PBEsol on r²SCAN geometries predicts that W solute in Ta4N3 (I4/mmm) (ordered structure, rich conditions bounded by elemental reservoirs or zero-cost vacancies, competing compounds excluded) (remark: the same calculation in r2SCAN missed its lab check; this route is in doubt) has a Q (V_Ta mechanism, equilibrium, Ta-rich, from the most stable site) of 4.99 eV and a Q (V_Ta mechanism, equilibrium, N-rich, from the most stable site) of 3.98 eV.
RPBE on r²SCAN geometries predicts that Ru solute in TaSi2 (P6222) (element-rich limits at μi = μi(pure element) or where a vacancy formation energy reaches zero, other compounds neglected) (remark: the same calculation in r2SCAN missed its lab check; this route is in doubt) has a Q (V_Ta mechanism, equilibrium, Ta-rich, from the most stable site) of 8.29 eV and a Q (V_Ta mechanism, equilibrium, Si-rich, from the most stable site) of 6.92 eV.
optB86b-vdW on r²SCAN geometries predicts that Ru solute in Ta2C (P-3m1) (element-rich limits at μi = μi(pure element) or where a vacancy formation energy reaches zero, other compounds neglected) (remark: the same calculation in r2SCAN missed its lab check; this route is in doubt) has a Q (V_Ta mechanism, equilibrium, Ta-rich, from the most stable site) of 7.90 eV and a Q (V_Ta mechanism, equilibrium, C-rich, from the most stable site) of 6.90 eV.